Simulation summary

HfZrO₄ (space group Pc), Cr atom occupying a Hf lattice site (Cr_Hf), polar orthorhombic phase, Hf and Zr in alternate (001) planes, charge +1, spin 1/2, about C1 symmetry, nucleus: Cr with 6 O at 1.61 to 2.13 Å, part of the defect and with the most spin
functional: r2SCAN on HSE06 geometries
remark: transition-metal guests' couplings missed their lab check; may be spin-contaminated; the orbital term is left out, and may be large; in a test radical the isotropic part was over 25% off the all-electron value
chromium-53 anisotropic hyperfine coupling T (A∥ = a_iso + 2T): 25.1 MHz